Calculated properties

Mo5S6Se4 (space group Cm), sheet, 2 layers by r2SCAN+D3(BJ) → calculated direct gap E_g,dir 1.643 eV
monoclinic IrAg2Zn5 (space group C2/m, No. 12) by HISS → near-Fermi-level density of states (DOS, window half-width ≈ 0.4 eV) 0.227 states/eV per atom
hexagonal SnZnS2 (space group P63mc, No. 186), nanosheet, 4 monolayers by HISS → calculated band gap 0.00 eV
trigonal TiNiGe (space group P31m, No. 157), neutral vacancy on the germanium sublattice (V_{Ge}) (next to 6 Ni and 3 Ti), supercell of 27 atoms by AM05 → near-Fermi-level density of states (DOS, window half-width ≈ 0.4 eV) 0.776 states/eV per atom